formula; system; method; quadrupole coupling constant C_Q(²⁷Al) [MHz]; EFG asymmetry parameter η; spin density integrated over the atom's Voronoi cell [electrons]; PAW-sphere p spin population of the atom [electrons]
w-AlN; Li(Al)–C(N) center, charge -2, spin 1/2, about C3v symmetry, nucleus: Al with 4 N at 1.83 to 1.91 Å, 4.88 Å from the atom with the most spin, mean of 3 alike; DFT-HSE06; -5.75; 0.22; 0.002; 0.001